Computed values

We ran DFT (PBEsol) on trigonal AlGa2P2As in P3m1, #156 (at 6 GPa) and found that its volumetric strain is -6.299 %.

We ran DFT (r2SCAN) on ZnSnSb2 in I-42d (at 2 GPa) and found that its volumetric strain is -3.766 %.

When KRbCd2O3 in R-3m (at 1 GPa) is calculated with DFT (PBE), the volumetric strain is -9.377 %.

We ran DFT (LDA) on tetragonal VZnBaO4 in I4mm, #107 (at 2.5 GPa) and found that its volumetric strain is -2.493 %.

We ran DFT (r2SCAN) on trigonal TiGeSi2O8 in P3m1, #156 (at 10 GPa) and found that its volumetric strain is -6.725 %.

We ran rev-vdW-DF2 on trigonal AlAuLu2Se5 in P3m1, #156 (at 0.5 GPa) and found that its volumetric strain is -1.134 %.

We ran DFT (PBEsol) on Ti2WMoAl12 in I4/mmm (at 9 GPa) and found that its volumetric strain is -5.900 %.

When YCuOS in Pmm2 (at 15 GPa) is calculated with DFT (PBEsol), the volumetric strain is -11.46 %.

When monoclinic Li4GeCO6 in C2, #5 (at 12 GPa) is calculated with DFT (r2SCAN), the volumetric strain is -12.79 %.

We ran DFT (PBEsol) on hexagonal Ce2BeAs2Te in P-6m2, #187 (at 4.5 GPa) and found that its volumetric strain is -8.549 %.

We ran DFT (PBE) on hexagonal YScO3 in P6_3/mmc, #194 (at 6 GPa) and found that its volumetric strain is -4.063 %.

When rhombohedral AlGaO3 in R-3, #148 (at 4 GPa) is calculated with DFT (PBE), the volumetric strain is -1.783 %.

We ran DFT (PBEsol) on tetragonal FeSrNO2 in P4/mmm, #123 (at 7.5 GPa) and found that its volumetric strain is -4.283 %.

We ran DFT (PBE) on rhombohedral CuNa3I4 in R-3m, #166 (at 0.5 GPa) and found that its volumetric strain is -2.330 %.

When CuPt-ordered In0.5Ga0.5P in R3m, #160 (at 3 GPa) is calculated with DFT (PBEsol), the volumetric strain is -3.689 %.

We ran DFT (PBE) on T′-CuPr2O4 (at 7.5 GPa) and found that its volumetric strain is -4.945 %.